First-principles data

Task: estimate the HSE06 result for Mg$_{3}$TiAg$_{4}$ (P4/mmm) (remark: without LO-TO splitting).
Answer: top optical phonon 251 cm-1